Crystal	Space group	Method	Bulk elastic modulus [GPa]
NiPt3Se4	Fmmm, orthorhombic	SevenNet-l3i5 (machine-learned potential)	96
V3NbAl2N2	P3m1	PET-MAD-S 1.6 (machine-learned potential)	160
Li3NbO4	I4/mmm, tetragonal	DFT (PBEsol)	116
Au5PbGe	P4/mmm, tetragonal	HSEsol	112
HfZrCoSi2	I-4m2	MACE-MPA-0 (machine-learned potential)	160
Sc2Rh4ZnAl	P4/mmm, tetragonal	DFT (PBEsol)	177
SrSb4	P2_1/c, monoclinic	DFT (PBEsol)	25
Y4SiPTe2	Imma, orthorhombic	r2SCAN meta-GGA	71